Computed values

orthorhombic Ba4Cu2Sc2O9 (space group No. 47)
functional: r2SCAN
mass density: 5.59 g/cc
energy above the convex hull of competing phases: 22 meV atom⁻¹
cohesive energy E_c: 5.60 eV atom⁻¹
total density of states (TDOS) at E_F: 0.28 per eV per atom